Computed values

compound & system & method & remark & result \\
\hline
MoOBr3* → MoBr3* + O* on the Si-terminated (10-11) surface of hexagonal MoSi2 & - & optB88-vdW//rev-vdW-DF2 & the same calculation in rev-vdW-DF2 missed its lab check; the surface itself rearranges; further bonds break past the saddle & activation energy (Ea) relative to the adsorbed reactant state 0.87 eV \\
the reaction SiH3CH3* → SiH2CH3* + H* on Si-terminated C54-TiSi2(111) precovered with 10.3 CH3 per nm² & 1.36 nm² cell & r2SCAN+rVV10//rev-vdW-DF2 & the same calculation in rev-vdW-DF2 missed its lab check on clean surfaces' barriers; the surface itself rearranges; the layer rearranges into a lower form than its reference; the layer has a lower arrangement that the search missed; the barrier may be too high, as the path starts above the reactants' lowest state; counts from the reactant's rearranged layer; may include a further rebuilding of the surface & activation energy (Ea) relative to the adsorbed reactant state 2.31 eV \\
SiHOCH3* → CH3O* + SiH* on the Si-terminated ZrSi2(021) surface (c < a < b) & - & RPBE//rev-vdW-DF2 & - & activation energy (Ea) relative to the adsorbed reactant state 0.39 eV \\
HCOOH* dissociation to COOH* and H* on the Rh(111) surface with 1.9 preadsorbed EtCp ligands per nm² & 1.57 nm² cell & r2SCAN+rVV10//rev-vdW-DF2 & the same calculation in rev-vdW-DF2 missed its lab check on clean surfaces' barriers; the slab's lower magnetic state isn't used & activation energy (Ea) relative to the adsorbed reactant state 0.40 eV; reverse activation energy relative to the separately adsorbed products 1.24 eV \\
CH3CHO(a) → CH3CO(a) + H(a) on the Pt(111) facet & - & optB88-vdW//rev-vdW-DF2 & the same calculation in rev-vdW-DF2 missed its lab check & activation energy (Ea) relative to the adsorbed reactant state 0.13 eV; transition-state level on the energy profile, with the gas-phase reactant as zero -0.44 eV \\
reaction Ru(acac)* → Ru* + acac* on Al/Ru-terminated RuAl(110) & acac: acetylacetonate & optB88-vdW//rev-vdW-DF2 & the same calculation in rev-vdW-DF2 missed its lab check & activation energy (Ea) relative to the adsorbed reactant state 0.48 eV \\
reaction SiCl4* → SiCl3* + Cl* on Si-terminated PtSi(011) (axes b < a < c) precovered with 5.1 Cl per nm² & 1.58 nm² cell & rev-vdW-DF2 & this method missed its lab check on clean surfaces' barriers; the barrier may be too high, as the path starts above the reactants' lowest state; the layer rearranges into a higher form than its reference, and a lower one may exist & activation energy (Ea) relative to the adsorbed reactant state 1.91 eV; transition-state level on the energy profile, with the gas-phase reactant as zero 1.65 eV; ΔΔE_TS (covered − clean, each vs. gas phase) 1.52 eV \\
reaction Hhfac* → hfac* + H* on Al/Cu-terminated θ-CuAl2(101) & Hhfac: hexafluoroacetylacetone (enol), hfac: hexafluoroacetylacetonate & rev-vdW-DF2 & this method missed its lab check; the surface itself rearranges & activation energy (Ea) relative to the adsorbed reactant state 0.71 eV; transition-state level on the energy profile, with the gas-phase reactant as zero -1.15 eV \\
the reaction Ru(acac)2(CO)2* → Ru(acac)(CO)2* + acac* on Ru(10-15) precovered with 4.1 CH3 per nm² & 1.69 nm² cell, acac: acetylacetonate & rev-vdW-DF2 & this method missed its lab check on clean surfaces' barriers; DFT didn't follow the whole path & activation energy (Ea) relative to the adsorbed reactant state 0.65 eV \\
(CH3)3CNH2* → CH3C(CH2)(CH3)NH2* + H* on Mo(110) precovered with 8.0 Cl/nm² & 1.12 nm² cell & r2SCAN+rVV10//rev-vdW-DF2 & the same calculation in rev-vdW-DF2 missed its lab check on clean surfaces' barriers; the layer rearranges into a higher form than its reference, and a lower one may exist; the barrier may be too high, as the path starts above the reactants' lowest state & activation energy (Ea) relative to the adsorbed reactant state 1.29 eV \\
reaction SiH3N(CH3)2* → N(CH3)2* + SiH3* on Ni-terminated δ-Ni2Si(100) (axes b < a < c) precovered with 5.7 Cl per nm² & 1.05 nm² cell & r2SCAN+rVV10//rev-vdW-DF2 & the same calculation in rev-vdW-DF2 missed its lab check on clean surfaces' barriers; the layer rearranges into a higher form than its reference, and a lower one may exist; it may split as it lands & activation energy (Ea) relative to the adsorbed reactant state 0.70 eV \\
CH3CCH2N(CH3)CH3* → N(CH3)2* + CH3CCH2* on Al-terminated NiAl(100) & - & r2SCAN+rVV10//rev-vdW-DF2 & the same calculation in rev-vdW-DF2 missed its lab check & activation energy (Ea) relative to the adsorbed reactant state 0.82 eV \\
reaction cyclo[C(CH3)N(CH3)SiN(CH3)]* → SiN(C(CH3)(NCH3))(CH3)* on Ni/Si-terminated NiSi(010) (axes b < a < c) & - & rev-vdW-DF2 & this method missed its lab check & activation energy (Ea) relative to the adsorbed reactant state 0.19 eV \\
the reaction Ir(EtCp)(chd)* → Ir(cyclo[C(CHCH3)CHCHCHCH])(chd)* + H* on Ir(111) precovered with 3.7 NH per nm² & 1.61 nm² cell, chd: 1,3-cyclohexadiene & RPBE//rev-vdW-DF2 & the layer has a lower arrangement that the search missed; the search may have missed a lower arrangement of the layer; the reactant is unbound in this method, so this means little & activation energy (Ea) relative to the adsorbed reactant state 1.85 eV \\
H2* → 2 H* on the Al-terminated (10-11) surface of Ni2Al3 & - & RPBE//rev-vdW-DF2 & - & activation energy (Ea) relative to the adsorbed reactant state 0.32 eV; transition-state level on the energy profile, with the gas-phase reactant as zero 0.33 eV \\
dissociation of adsorbed CH2C(C)NCCHN into adsorbed CHC(C)NCCHN and H on the Co/Si-terminated CoSi2(110) surface & - & r2SCAN+rVV10//rev-vdW-DF2 & the same calculation in rev-vdW-DF2 missed its lab check & activation energy (Ea) relative to the adsorbed reactant state 0.62 eV \\
reaction Co(iPr-dad)2* → Co(iPr-dad)* + iPr-dad* on Co/Si-terminated CoSi(100) precovered with 3.8 I per nm² & 1.56 nm² cell, iPr-dad: 1,4-diisopropyl-1,4-diazabutadiene & RPBE//rev-vdW-DF2 & the barrier may be too high, as the path starts above the reactants' lowest state; the search may have missed a lower arrangement of the layer; a lower path may have been missed; DFT didn't follow the whole path; the reactant is unbound in this method, so this means little & activation energy (Ea) relative to the adsorbed reactant state 2.21 eV \\
the reaction SiH3CH3* → CH3* + SiH3* on Si-terminated NiSi2(111) precovered with 9.5 Cl per nm² & 1.15 nm² cell & RPBE//rev-vdW-DF2 & the surface itself rearranges; the barrier may be too high, as the path starts above the reactants' lowest state; the layer rearranges into a higher form than its reference, and a lower one may exist; the reactant is unbound in this method, so this means little & activation energy (Ea) relative to the adsorbed reactant state 4.33 eV \\
CH3CH* → CH3* + CH* on the Sc/Si-terminated ScSi(010) surface (lattice parameters c < a < b) & - & RPBE//rev-vdW-DF2 & - & activation energy (Ea) relative to the adsorbed reactant state 0.98 eV \\
the reaction Ti(C6H6)2* → Ti(C6H6)* + C6H6* on Si/Ti-terminated Ti5Si3(0001) & - & rev-vdW-DF2 & this method missed its lab check & activation energy (Ea) relative to the adsorbed reactant state 0.71 eV; transition-state level on the energy profile, with the gas-phase reactant as zero -1.86 eV \\
reaction H2* → 2 H* on Al/Sc-terminated Al3Sc(111) precovered with 16.4 Al per nm² & 1.16 nm² cell & optB88-vdW//rev-vdW-DF2 & the same calculation in rev-vdW-DF2 missed its lab check on clean surfaces' barriers & activation energy (Ea) relative to the adsorbed reactant state 0.89 eV; transition-state level on the energy profile, with the gas-phase reactant as zero 0.82 eV \\
the reaction cyclo[CCHCHCHCHCH]* → cyclo[CCCHCHCHCH]* + H* on Si-terminated Mo5Si3(110) & - & r2SCAN+rVV10//rev-vdW-DF2 & the same calculation in rev-vdW-DF2 missed its lab check & activation energy (Ea) relative to the adsorbed reactant state 0.80 eV \\
reaction HfCpCl2* → HfCpCl* + Cl* on Hf/N-terminated HfN(100) & - & rev-vdW-DF2 & this method missed its lab check & activation energy (Ea) relative to the adsorbed reactant state 0.48 eV \\
cleavage of AlClI2* into AlClI* + I* on a D0₂₃ ZrAl3(110) slab terminated by Al & - & r2SCAN+rVV10//rev-vdW-DF2 & the same calculation in rev-vdW-DF2 missed its lab check; the saddle is mainly another motion than the bond's breaking & activation energy (Ea) relative to the adsorbed reactant state 0.04 eV; transition-state level on the energy profile, with the gas-phase reactant as zero -2.57 eV \\
SiH3Cl* → SiH3* + Cl* on Si-terminated NbSi2(10-12) with 13.7 Si/nm² preadsorbed & 1.53 nm² cell & r2SCAN+rVV10//rev-vdW-DF2 & the same calculation in rev-vdW-DF2 missed its lab check on clean surfaces' barriers; the layer has a lower arrangement that the search missed & activation energy (Ea) relative to the adsorbed reactant state 0.68 eV; transition-state level on the energy profile, with the gas-phase reactant as zero 0.30 eV \\
Al(CH3)2Cl* dissociation to Al(CH3)2* and Cl* on the Al/Rh-terminated RhAl(110) surface at a preadsorbed CH2CHCH2 coverage of 3.0 nm⁻² & 1.01 nm² cell & optB88-vdW//rev-vdW-DF2 & the same calculation in rev-vdW-DF2 missed its lab check on clean surfaces' barriers & activation energy (Ea) relative to the adsorbed reactant state 0.67 eV; transition-state level on the energy profile, with the gas-phase reactant as zero -0.86 eV; ΔΔE_TS (covered − clean, each vs. gas phase) 0.59 eV \\
reaction TiCpCl3* → TiCl3* + (Cp)* on Al-terminated Al3Ti(110) precovered with 2.9 CH3CH(CH2)CH3 per nm² & 1.4 nm² cell & RPBE//rev-vdW-DF2 & the program warned about an electronic state; the barrier may be too high, as the path starts above the reactants' lowest state; the layer rearranges into a higher form than its reference, and a lower one may exist; the search may have missed a lower arrangement of the layer; the reactant is unbound in this method, so this means little & activation energy (Ea) relative to the adsorbed reactant state 2.49 eV \\
surface reaction SiHBr2(a) → SiBr2(a) + H(a) on the Si termination of HfSi(210) (unit cell axes b < c < a) & - & rev-vdW-DF2 & this method missed its lab check & activation energy (Ea) relative to the adsorbed reactant state 0.84 eV \\